Formula; Space group; System; Functional; Remark; Result
slab model of the orthorhombic Pca21 ZrO2 (001) surface (free-standing, 2 cation layers); -; c as the polar axis, uptake of 2 H2O per surface in a 27 Å² cell; HSE06 on r²SCAN+rVV10 geometries; "not checked against measurements; it may have no barrier to the lower form; sensitive to the arrangement of H; only metastable"; vacuum level at the polarization's positive face minus that at its negative face -0.32 eV
Si(100)-(2×1), with one Br on each dimer atom; -; one impact of a neutral 50 eV Ar atom, incident at 30° from the normal, on a line that passes 1.73 Å from Br 2.1 Å above the top and 1.54 Å from Si 1.2 Å below the top, slab at 0 K, at the moment of the greatest force on the projectile; PBEsol on r²SCAN geometries; "not checked against measurements; one trajectory, not a mean"; potential energy (relative to the slab at rest and the projectile far away) 21.97 eV
β-Ga2O3; -; vacancy–Hf defect pair (VGa–HfGa), at Ga sites with 4 O neighbors (average 1.84 Å) and 4 O neighbors (average 1.84 Å), spin moment 1 μB in the -1 charge state and 0 μB in the -2 charge state, with the -2 charge state in a metastable structure; HISS; "it has rearranged away from the named sites; one charge is never the lowest (negative U); the host also self-traps holes; from an extrapolated curve; such barriers missed their lab check, and real ones can be far lower"; classical capture barrier from the configuration-coordinate curves (hole capture at charge -2) 0.44 eV
interstitial N2 in a-InGaZnO with In:Ga:Zn = 1:1:4; -; mean over sites next to voids; HSE06; "a learned potential made the glass; not checked against measurements; a lower hop is often missed; one hop doesn't show how mobile it is"; lowest single-hop barrier (charge 0, N2 moves to another place) 1.79 eV
ZrI4* + SiI3* → ZrI3* + SiI4* on the Si-terminated ZrSi2(021) surface, Miller indices referred to axes c < a < b; -; -; harmonic transition-state theory on rev-vdW-DF2; "this method missed its lab check on barriers; a lower path, on which other bonds change too, may exist; the barrier may be far too high, as the top wasn't joined to the reactant; no saddle, as the path falls straight to the products; further bonds break past the saddle"; "log10 of the forward rate constant in s⁻¹ (200 °C, per site at unit coverages) 7.7; log10 of the forward rate constant in s⁻¹ (300 °C, per site at unit coverages) 8.5; log10 of the forward rate constant in s⁻¹ (400 °C, per site at unit coverages) 9.1; log10 of the backward rate constant in s⁻¹ (300 °C, per site at unit coverages) 10.6"
quartz (SiO2); P3221; F–Al defect pair (F_i–Al_Si), most favourable atomic arrangement for each defect charge; HSEsol; "the pair may not be bound; not checked against measurements"; "transition level above valence band (-1/-2) 3.43 eV; pressure coefficient of the transition level's height above the valence band (-1/-2) 6 meV/GPa; pressure coefficient of the transition level's depth below the conduction band (-1/-2) 98 meV/GPa"
gaseous ZnBrI; -; name: bromoiodozinc; binary-encounter-Bethe (BEB) theory on Hartree-Fock orbitals with an ωB97M-V threshold; this method missed its lab check; peak total electron-impact ionization cross section 11.7 Å²
wurtzite BeO; -; vacancy–Li defect pair (VO–LiBe), charge +1, atom: Be with 3 O at 1.54 to 1.55 Å, 2.1 Å from the defect; r²SCAN ΔSCF; such values missed their lab check, which had only other elements; core-level Be 1s binding-energy shift (relative to the perfect crystal) 1.35 eV
Ta2Si; I4/mcm; free-standing 0.72 nm thick (100) film, 7 atomic layers, both faces Si-terminated, 300 K, current along [010]; PBEsol + non-self-consistent spin-orbit coupling on rescaled r²SCAN geometries; not checked against measurements; "ballistic conductance per width (Fermi level shifted by -0.2 eV) 3.38 G₀/nm; ballistic conductance per width (Fermi level shifted by -0.1 eV) 3.95 G₀/nm; ballistic conductance per width (Fermi level shifted by +0.1 eV) 3.44 G₀/nm; ballistic conductance per width (Fermi level shifted by +0.2 eV) 2.86 G₀/nm"
the reaction AlH(CH3)2* → Al(CH3)2* + H* on Al-terminated Al3Ti(110) precovered with 17.1 Al per nm²; -; 1.4 nm² cell; RPBE//rev-vdW-DF2; this method puts whole depositions too far uphill; reaction energy (each species adsorbed separately) 0.29 eV
extra H atom at an interstitial site near the amorphous HfO2/amorphous Al2O3 interface; -; z = 2.7 Å into a-HfO2 (z = 0 at interface 1), nearest bonded atoms 1 O at q = +1 and 2 Hf at q = -1, ε_F = ε_VBM of a-HfO2, μ set by molecular H2; HISS; "one site in one model; not checked against measurements"; formation energy (charge -1) 4.64 eV
adsorbed CH3 on the mixed Al/Ni-terminated (110) surface of NiAl with an ethylcyclopentadienyl (EtCp) precoverage of 3.0 per nm²; -; in-plane cell area 1.64 nm²; rev-vdW-DF2; -; "shortest bond from adsorbate C to surface Ni 2.14 Å; shortest bond from adsorbate C to surface Al 2.37 Å; longest C-H bond length within the adsorbate 1.11 Å"
bixbyite In2O3; Ia-3; Mg on In's site, on the 24d site with 6 O neighbours at a mean 2.19 Å; HSE06; "a charge may not be stable; a further charge may be stable; not checked against measurements"; highest stable charge 1 e
InP; -; Ca diffusing interstitially, path: the lowest for long-range travel, charge +2; HSE06; "a rival form or path lies close; the same calculation in r2SCAN missed its lab check"; "migration volume (positive if pressure raises the barrier) 3.1 Å³; slope of the migration barrier with tensile biaxial strain in the (001) plane -12 meV/%; slope of the migration barrier with tensile strain under uniaxial stress along [110] (minimum over orientations) -43 meV/%; slope of the migration barrier with tensile strain under uniaxial stress along [110] (maximum over orientations) 31 meV/%"
WN; Pm-3m; Sn interstitial defect (Sn_i); RPBE on r²SCAN geometries; "not checked against measurements; it pushes an atom of W off its site"; solution energy (against bulk Sn) 4.88 eV
an intermediate of the gas-phase ligand exchange Rh(CH3)2Cl + Al(CH3)3 → Rh(CH3)3 + Al(CH3)2Cl; -; singlet, with both the old and the new bonds; ωB97X-D3(BJ); -; "Al-Cl distance (bond that the reaction forms) 2.19 Å; Al-Cl Mayer bond order (bond that the reaction forms) 0.81"